{"compound": "Li₃Hg₂In₃Se₆S₂", "space_group": "P1", "method": "TPSS", "remark": "doubtful: it includes the strain energy of another functional's geometry", "energy of mixing ΔE_mix (reference states: Li₃Hg₂In₃Se₈ and Li₃Hg₂In₃S₈, both in space group P-4) [meV/atom]": 1.761}